First-principles data

formula, symmetry, case, method, strain normal to the (001) plane [%]
NbGa3, "I4/mmm, #139", -1.5% biaxial strain in the (001) plane, GGA-PBEsol, 0.630